DFT results

## orthorhombic PuLa2O6 (Immm)
r²SCAN+U results
opposite-spin valence band edge below the VBM: 0.22 eV
energy of the other spin channel's band edge above the conduction band minimum: 1.36 eV

## monoclinic C3H4N4O2 (P21/c)
r²SCAN+rVV10 results
hole effective mass along the b axis: 37 m₀
effective hole mass along a direction tilted 2° from the normal to the a–b plane: 44 m₀

## cubic NpInRb2O6 (Fm-3m)
r2SCAN results
highest NQR transition frequency for O: 1.29 MHz

## AgCuHfSe3 (Cmcm)
r2SCAN results
ΔH_f: -0.79 eV per atom

## Ti13Bi3 (Amm2)
r2SCAN results
resistivity × MFP, worst axis: 50.9 ×10⁻¹⁶ Ω m²
transport spin polarization: 26 %

## rhombohedral BaYB2O6 (R-3)
r2SCAN results
ΔH_f: -2.94 eV per atom

## BaCuP (P-6m2)
r2SCAN results
principal component of the electric field gradient at the barium site: -12.7 ×10²¹ V/m²
asymmetry parameter of the electric field gradient at Ba: 0.00
magnitude of the Ba quadrupole coupling constant: 72.2 MHz
highest NQR transition frequency for Ba: 36.1 MHz
principal component of the electric field gradient at the copper site: 13.4 ×10²¹ V/m²
asymmetry parameter of the electric field gradient at Cu: 0.00

## monoclinic RhLa2Ge2 (C2/m)
r2SCAN results
single-crystal elastic constant C11: 110 GPa
single-crystal elastic constant C12: 63.6 GPa
single-crystal elastic constant C13: 47.8 GPa
single-crystal elastic constant C22: 118 GPa
single-crystal elastic constant C23: 69.3 GPa
single-crystal elastic constant C33: 118 GPa

## Ba2ScV3O11 (P21/c)
r2SCAN results
theoretical direct gap E_g^dir: 3.60 eV

## monoclinic PuCs2I2Cl4 (C2/m)
r²SCAN+U results
principal component of the electric field gradient at the cesium site: 1.66 ×10²¹ V/m²
asymmetry parameter of the electric field gradient at Cs: 0.29
magnitude of the Cs quadrupole coupling constant: 0.138 MHz
highest NQR transition frequency for Cs: 0.029 MHz
principal component of the electric field gradient at the iodine site: 18.6 ×10²¹ V/m²
asymmetry parameter of the electric field gradient at I: 0.09

## orthorhombic Er2PbSe4 (Pnma)
r²SCAN+rVV10 shifted to the HSE06 gap results
refractive index n_a at 589 nm: 3.08
refractive index n along [010] at λ = 589 nm: 3.10
index of refraction along c at a wavelength of 589 nm: 3.10

## NaTmS2 (R-3m)
r2SCAN results
Bader volume averaged over Na sites: 9.2 Å^3
Bader volume averaged over Tm sites: 14.2 Å^3
Bader volume averaged over S sites: 32.0 Å^3